Computed values

According to r2SCAN meta-GGA, a neutral P vacancy in YPS (space group Pnma) (P-rich) has a defect formation enthalpy ΔH_f of 1.6 eV.
According to r2SCAN meta-GGA, a neutral vacant Ir site in strontium iridium oxide (Sr2IrO4) (space group I4_1/acd) (iridium chemical potential at its upper limit) has a defect formation enthalpy ΔH_f of 1.3 eV.
At the r2SCAN meta-GGA level, a neutral vacant O site in magnesium molybdenum oxide (MgMo2O7) (space group P2_1/c) (Wyckoff position 4e at (0.2, 0.62, 0.91), O-rich limit) shows a defect formation enthalpy ΔH_f of 4.1 eV.
According to r2SCAN meta-GGA, a neutral vacant O site in Sr3Si2B6O16 (space group P-1) (2i, frac. coords. 0.29 0.98 0.68, μ_O at the O-rich limit) has a defect formation enthalpy ΔH_f of 6.0 eV.
At the r2SCAN meta-GGA level, a neutral vacant O site in K2Ru(SO4)2·6H2O (space group P2_1/c) (Wyckoff position 4e at (0.32, 0.57, 0.51), O-rich limit) shows a defect formation enthalpy ΔH_f of 2.7 eV.
According to r2SCAN meta-GGA, a neutral vacant Zn site in α-Zn2V2O7 (zinc chemical potential at its upper limit) has a defect formation enthalpy ΔH_f of 6.2 eV.
According to r2SCAN meta-GGA, a neutral O vacancy in α-Bi2O3 (space group P21/c) (site 4e at 0.23 0.53 0.99, O-rich) has a defect formation enthalpy ΔH_f of 3.4 eV.
At the r2SCAN meta-GGA level, a neutral vacant Ni site in intermetallic ScNi2 (space group Fd-3m) (nickel chemical potential at its upper limit) shows a defect formation enthalpy ΔH_f of 2.3 eV.
According to r2SCAN+rVV10, a neutral Te vacancy in stannite Cu2ZnSiTe4 (space group I-42m) (Te-rich) has a defect formation enthalpy ΔH_f of 2.7 eV.
At the r2SCAN+rVV10 level, a neutral vacant Ba site in barium chromium nitride (Ba5CrN5) (space group C2/m) (4i, frac. coords. 0.34 0 0.01, μ_Ba at the Ba-rich limit) shows a defect formation enthalpy ΔH_f of 2.6 eV.
At the r2SCAN+rVV10 level, a neutral vacant Te site in lead tin telluride (Pb3SnTe4) (space group Pm-3m) (Wyckoff 3d, x = 0.5, y = 0, z = 0, tellurium-rich growth conditions) shows a defect formation enthalpy ΔH_f of 2.3 eV.
At the r2SCAN+rVV10 level, a neutral vacant Te site in Cu2In2Te3S (space group C2) (2a site (0, 0.76, 0), Te-rich conditions) shows a defect formation enthalpy ΔH_f of 2.0 eV.
At the r2SCAN meta-GGA level, a neutral vacant Cu site in L12 Ni3Cu (copper chemical potential at its upper limit) shows a defect formation enthalpy ΔH_f of 1.6 eV.
According to r2SCAN meta-GGA, a neutral Si vacancy in U2Co3Si (space group P63/mmc) (Si-rich) has a defect formation enthalpy ΔH_f of 4.0 eV.
At the r2SCAN meta-GGA level, a neutral vacant Ni site in Ni3In2Se2 shandite (nickel chemical potential at its upper limit) shows a defect formation enthalpy ΔH_f of 0.5 eV.
According to r2SCAN meta-GGA, a neutral vacant Se site in CuAsSe (space group Pbcn) (Wyckoff 8d, x = 0.17, y = 0.48, z = 0.68, selenium-rich growth) has a defect formation enthalpy ΔH_f of 1.9 eV.